Calculations on Ca<sub>2</sub>MnPaO<sub>6</sub> [P2<sub>1</sub>/c] with r2SCAN+U yield a maximum sphere-projected spin moment of 3.34 μ_B and an energy difference E<sub>non</sub>-AM − E<sub>AM</sub> between the most stable non-altermagnetic and altermagnetic orders of -1.4 meV per magnetic atom.